Computed values

[mBJ] PbTiSr2O6 (space group #38): hole mass (harmonic mean over directions) = 0.696 m_e